According to PET-MAD-S 1.6 (machine-learned potential), MgCd3Se3Te in P3m1, #156 has a Hill-averaged shear modulus GH of 13.05 GPa, an E_VRH of 35.62 GPa, an elastic constant C11 of 63.82 GPa, an elastic constant C12 of 35.29 GPa, an elastic constant C13 of 30.91 GPa and an elastic constant C33 of 72.48 GPa.

At the DFT-PBEsol level, BiSrRb in P4/nmm, #129 shows a Hill-averaged shear modulus GH of 7.00 GPa, an E_VRH of 18.14 GPa, an elastic constant C11 of 28.17 GPa, an elastic constant C12 of 3.49 GPa and an elastic constant C13 of 11.34 GPa.

At the HSEsol level, Ni2Mo in Fd-3m, #227 (remark: doubtful: a missing or small moment may come from starting with too little spin, or none) shows a Hill-averaged shear modulus GH of 157.4 GPa, an E_VRH of 399.4 GPa, an elastic constant C11 of 473.9 GPa, an elastic constant C12 of 194.5 GPa and an elastic constant C44 of 170.4 GPa.

At the N12 level, GaTlCu2Se4 in I-42m, #121 shows a Hill-averaged shear modulus GH of 23.92 GPa, an E_VRH of 62.95 GPa, an elastic constant C11 of 77.11 GPa, an elastic constant C12 of 46.62 GPa, an elastic constant C13 of 47.80 GPa and an elastic constant C33 of 74.88 GPa.

According to PET-OMat-S (machine-learned potential), AgSr2As in R-3m, #166 has a Hill-averaged shear modulus GH of 15.15 GPa, an E_VRH of 37.65 GPa, an elastic constant C11 of 50.98 GPa, an elastic constant C12 of 16.00 GPa, an elastic constant C13 of 16.06 GPa and an elastic constant C33 of 29.24 GPa.

According to PET-OMat-S (machine-learned potential), Al2Ga4P3As3 in P-4m2, #115 has a Hill-averaged shear modulus GH of 43.13 GPa, an E_VRH of 107.0 GPa, an elastic constant C11 of 133.7 GPa, an elastic constant C12 of 24.08 GPa, an elastic constant C13 of 48.78 GPa and an elastic constant C33 of 108.8 GPa.

According to DFT (r2SCAN), hafnium titanate in I41/amd, #141 has a Hill-averaged shear modulus GH of 48.66 GPa, an E_VRH of 135.7 GPa, an elastic constant C11 of 353.3 GPa, an elastic constant C12 of 137.2 GPa and an elastic constant C13 of 141.2 GPa.

At the MACE-MPA-0 (machine-learned potential) level, PtCuTiMg in F-43m, #216 shows a Hill-averaged shear modulus GH of 35.70 GPa, an E_VRH of 97.59 GPa, a Poisson's ratio (Hill) of 0.367, a polycrystalline longitudinal sound velocity of 4.359 km s⁻¹, a vt (polycrystal) of 1.999 km s⁻¹ and a Debye temperature (elastic) of 269.7 K.

At the PET-OMat-S (machine-learned potential) level, WV2C2 in R3m, #160 shows a Hill-averaged shear modulus GH of 128.9 GPa, an E_VRH of 332.2 GPa, an elastic constant C11 of 454.3 GPa, an elastic constant C12 of 130.8 GPa, an elastic constant C13 of 192.8 GPa and an elastic constant C33 of 416.9 GPa.

According to PET-OMat-S (machine-learned potential), AlScYN3 in P3m1, #156 has a Hill-averaged shear modulus GH of 106.6 GPa, an E_VRH of 268.4 GPa, an elastic constant C11 of 342.4 GPa, an elastic constant C12 of 126.9 GPa, an elastic constant C13 of 82.34 GPa and an elastic constant C33 of 402.9 GPa.

At the DFT-PBEsol level, GaInCu2Se3S in Cm, #8 shows a Hill-averaged shear modulus GH of 27.24 GPa, an E_VRH of 72.40 GPa, a highest Gamma-point phonon wavenumber of the calculated cell of 319.3 cm⁻¹, a ΔH_mix relative to Cu2InGaS4 (I-42m) and Cu2InGaSe4 (I-42m) of 2.663 meV atom⁻¹, a Poisson's ratio (Hill) of 0.329 and a polycrystalline longitudinal sound velocity of 4.403 km s⁻¹.

At the r²SCAN+D3(BJ) level, YFClI in R3m, #160 shows a Hill-averaged shear modulus GH of 15.28 GPa, an E_VRH of 39.31 GPa, an elastic constant C11 of 103.3 GPa, an elastic constant C12 of 46.15 GPa and an elastic constant C13 of 7.50 GPa.

At the DFT-PBEsol level, TaBa2ScO6 in Amm2, #38 shows a Hill-averaged shear modulus GH of 84.39 GPa, an E_VRH of 211.2 GPa, a Poisson's ratio (Hill) of 0.252, a polycrystalline longitudinal sound velocity of 5.951 km s⁻¹, a vt (polycrystal) of 3.429 km s⁻¹ and a Debye temperature (elastic) of 472.6 K.

At the MACE-MPA-0+D3(BJ) (machine-learned potential) level, NbKS2 in P-6m2, #187 shows a Hill-averaged shear modulus GH of 52.00 GPa, an E_VRH of 131.1 GPa, an elastic constant C11 of 173.4 GPa, an elastic constant C12 of 71.93 GPa, an elastic constant C13 of 41.38 GPa and an elastic constant C33 of 168.9 GPa.

At the PET-MAD-S 1.6 (machine-learned potential) level, Al8NP7 in P-4m2, #115 shows a Hill-averaged shear modulus GH of 55.64 GPa, an E_VRH of 138.6 GPa, an elastic constant C11 of 176.5 GPa, an elastic constant C12 of 30.42 GPa, an elastic constant C13 of 66.36 GPa and an elastic constant C33 of 138.2 GPa.

According to MACE-MPA-0 (machine-learned potential), Pb3Sn2Si3 in Amm2, #38 has a Hill-averaged shear modulus GH of 9.76 GPa, an E_VRH of 27.01 GPa, a highest Gamma-point phonon wavenumber of the calculated cell of 322.2 cm⁻¹, a Poisson's ratio (Hill) of 0.384, a polycrystalline longitudinal sound velocity of 2.878 km s⁻¹ and a vt (polycrystal) of 1.251 km s⁻¹.

According to SevenNet-0+D3(BJ) (machine-learned potential), arsenic(III) oxychloride in P4/nmm, #129 has a Hill-averaged shear modulus GH of 18.23 GPa, an E_VRH of 47.30 GPa, an elastic constant C11 of 145.1 GPa, an elastic constant C12 of 106.5 GPa, an elastic constant C13 of 10.81 GPa and an elastic constant C33 of 15.55 GPa.

At the PET-OMAD-S (machine-learned potential) level, In2HgTeSe3 in Cm, #8 shows a Hill-averaged shear modulus GH of 14.95 GPa, an E_VRH of 38.72 GPa, a highest Gamma-point phonon wavenumber of the calculated cell of 201.6 cm⁻¹, a ΔH_mix relative to HgIn2Se4 (P-42m) and HgIn2Te4 (P-42m) of 1.447 meV atom⁻¹, a Poisson's ratio (Hill) of 0.295 and a polycrystalline longitudinal sound velocity of 2.862 km s⁻¹.

According to PET-OMAD-S (machine-learned potential), GeSi9 in I-4, #82 has a Hill-averaged shear modulus GH of 49.59 GPa, an E_VRH of 124.7 GPa, an elastic constant C11 of 142.8 GPa, an elastic constant C12 of 52.18 GPa, an elastic constant C13 of 61.58 GPa and an elastic constant C33 of 133.6 GPa.

According to PET-OMAD-S (machine-learned potential), AgCa2Si in Fm-3m, #225 has a Hill-averaged shear modulus GH of 19.96 GPa, an E_VRH of 52.47 GPa, an elastic constant C11 of 56.03 GPa, an elastic constant C12 of 42.68 GPa, an elastic constant C44 of 39.86 GPa and a Poisson's ratio (Hill) of 0.314.

According to SevenNet-l3i5 (machine-learned potential), Ta2NbIr in P42/mmc has a Hill-averaged shear modulus GH of 39.24 GPa, an E_VRH of 111.5 GPa, an elastic constant C11 of 304.2 GPa, an elastic constant C12 of 195.7 GPa, an elastic constant C13 of 191.5 GPa and an elastic constant C33 of 329.7 GPa.

At the MACE-MPA-0 (machine-learned potential) level, BaLa2HfO6 in R3 shows a Hill-averaged shear modulus GH of 38.42 GPa, an E_VRH of 102.5 GPa, an elastic constant C11 of 188.2 GPa, an elastic constant C12 of 104.0 GPa, an elastic constant C13 of 64.79 GPa and an elastic constant C33 of 124.1 GPa.

At the PET-MAD-S 1.6 (machine-learned potential) level, CdY2ScC in P4/mmm shows a Hill-averaged shear modulus GH of 57.89 GPa, an E_VRH of 140.1 GPa, an elastic constant C11 of 156.4 GPa, an elastic constant C12 of 12.32 GPa, an elastic constant C13 of 54.71 GPa and an elastic constant C33 of 184.7 GPa.

According to PET-MAD-S 1.6 (machine-learned potential), GaPd2Pt in P4/mmm, #123 has a Hill-averaged shear modulus GH of 54.01 GPa, an E_VRH of 146.8 GPa, an elastic constant C11 of 210.8 GPa, an elastic constant C12 of 173.9 GPa, an elastic constant C13 of 138.6 GPa and an elastic constant C33 of 235.3 GPa.

According to DFT-PBEsol, In4BAs3Sb2 in Cm, #8 has a Hill-averaged shear modulus GH of 28.69 GPa, an E_VRH of 73.73 GPa, a Poisson's ratio (Hill) of 0.285, a Vickers hardness HV from an empirical formula of 4.332 GPa, a polycrystalline longitudinal sound velocity of 4.060 km s⁻¹ and a vt (polycrystal) of 2.227 km s⁻¹.

At the PBEsol+D3(BJ) level, Rb2AgAlI6 in Fm-3m shows a Hill-averaged shear modulus GH of 12.29 GPa, an E_VRH of 32.11 GPa, an elastic constant C11 of 50.45 GPa, an elastic constant C12 of 16.13 GPa, an elastic constant C44 of 9.81 GPa and a Poisson's ratio (Hill) of 0.306.

According to PET-OMat-S (machine-learned potential), AgZn3Ca8 in P422, #89 has a Hill-averaged shear modulus GH of 11.07 GPa, an E_VRH of 29.14 GPa, a highest Gamma-point phonon wavenumber of the calculated cell of 173.8 cm⁻¹, a Poisson's ratio (Hill) of 0.316, a polycrystalline longitudinal sound velocity of 3.849 km s⁻¹ and a vt (polycrystal) of 1.997 km s⁻¹.

At the GFN1-xTB (tight binding) level, Al2GaBAs4 in P3m1, #156 shows a Hill-averaged shear modulus GH of 32.44 GPa, an E_VRH of 85.65 GPa, an elastic constant C11 of 122.3 GPa, an elastic constant C12 of 62.19 GPa, an elastic constant C13 of 43.70 GPa and an elastic constant C33 of 174.7 GPa.

At the PET-MAD-S 1.6 (machine-learned potential) level, Bi3Al2Ga2Sb in C2, #5 shows a Hill-averaged shear modulus GH of 24.87 GPa, an E_VRH of 63.02 GPa, a highest Gamma-point phonon wavenumber of the calculated cell of 300.2 cm⁻¹, a ΔH_mix relative to GaAlBi2 (I-42d) and GaAlSb2 (I-42d) of 3.923 meV atom⁻¹, a Poisson's ratio (Hill) of 0.267 and a polycrystalline longitudinal sound velocity of 3.547 km s⁻¹.

At the DFT-PBEsol level, In6PSb5 in Pmm2, #25 shows a Hill-averaged shear modulus GH of 21.50 GPa, an E_VRH of 55.73 GPa, a Poisson's ratio (Hill) of 0.296, a Vickers hardness HV from an empirical formula of 3.247 GPa, a polycrystalline longitudinal sound velocity of 3.645 km s⁻¹ and a vt (polycrystal) of 1.963 km s⁻¹.

According to MACE-MPA-0 (machine-learned potential), SrPb2BaO4 in Cmmm, #65 has a Hill-averaged shear modulus GH of 37.23 GPa, an E_VRH of 96.77 GPa, a highest Gamma-point phonon wavenumber of the calculated cell of 374.7 cm⁻¹, a Poisson's ratio (Hill) of 0.300, a polycrystalline longitudinal sound velocity of 4.110 km s⁻¹ and a vt (polycrystal) of 2.199 km s⁻¹.

At the PET-MAD-S 1.6 (machine-learned potential) level, WAl2O6 in P-31m, #162 shows a Hill-averaged shear modulus GH of 173.2 GPa, an E_VRH of 424.0 GPa, an elastic constant C11 of 462.6 GPa, an elastic constant C12 of 139.9 GPa, an elastic constant C13 of 168.8 GPa and an elastic constant C33 of 424.0 GPa.